At the r²SCAN+rVV10 level, C₁₄H₂₈N₂O₆ in P-1, No. 2 shows a hole mass 3° off the a-axis of 2.1 m₀ and an effective hole mass 16° away from the [01−1] direction of 9.1 m₀.

At the DFT (r2SCAN) level, KIO₂F₂ in Pca2₁, No. 29 shows an effective mass of holes in the c direction of 2.2 m₀ and an effective hole mass parallel to a of 8.1 m₀.

At the DFT (r2SCAN) level, GdY₃V₄O₁₆ in C222, No. 21 shows an effective mass of holes in the b direction of 3.6 m₀, an effective mass of holes in the c direction of 4.1 m₀ and an effective hole mass parallel to a of 7.3 m₀.

At the DFT (r2SCAN) level, CdSO₃ in R-3, No. 148 shows a m_h* (ab plane) of 15 m₀ and an effective mass of holes in the c direction of 4.1 m₀.